- Lu2CoRu3 in R-3m: r2SCAN net magnetization 0.14 μB per atom
- FeGeO3(OH) in No. 9: r2SCAN K_0 176 GPa
- CaCuSnS2 in No. 6: r2SCAN atomic volume 21.8 Å^3/atom
- Ir2SiO7 in C2/c: r2SCAN+rVV10 D_calc 9.13 g/cm^3, formation energy with respect to competing phases 117 meV/atom, cohesive energy E_c 5.39 eV per atom, N(E_F) 0.20 per eV per atom
- Ba4Be4Si19 in No. 217, (100) surface plane: r2SCAN specific surface energy 1.16 J/m²
- In2WO7 in No. 15: r2SCAN+rVV10 maximum local magnetic moment 0.56 μ_B, net magnetization 0.00 T, energy by which FM order is favored over the best competing order -1 meV per magnetic atom
- Ge2TcO6 in No. 162: r2SCAN shear modulus 143 GPa, tensile modulus 360 GPa
- VMo2Cr in No. 225: r2SCAN E_f 0.01 eV per atom
- Ni2TiSiO6 in No. 33: r2SCAN+U E_f -2.42 eV per atom
- Mg2Fe2SnGe in No. 99: PBEsol maximum local magnetic moment 1.52 μ_B, net magnetization 0.00 T, absolute spin polarisation at the Fermi level 0.00 %, energy by which FM order is favored over the best competing order -44 meV per magnetic atom
- La5Cu5O13 in P4/m: r2SCAN+U E_f -2.40 eV per atom
- BiAl3Te6 in P-1: r2SCAN+rVV10 D_calc 5.16 g/cm^3, formation energy with respect to competing phases 112 meV/atom, cohesive energy E_c 3.23 eV per atom
- Cu2O(O2)(SeO3) in No. 2: r2SCAN+rVV10 D_calc 4.49 g/cm^3, formation energy with respect to competing phases 107 meV/atom, cohesive energy E_c 3.69 eV per atom
- Ti2NbAl2 in P21/m: r2SCAN D_calc 4.86 g/cm^3, formation energy with respect to competing phases 42 meV/atom, cohesive energy E_c 4.96 eV per atom, N(E_F) 0.48 per eV per atom
- Ru3Au5 in No. 63: r2SCAN calculated E_gap 0.00 eV
- V2P (divanadium phosphide) in No. 38: r2SCAN maximum local magnetic moment 0.33 μ_B, net magnetization 0.00 T, absolute spin polarisation at the Fermi level 2 %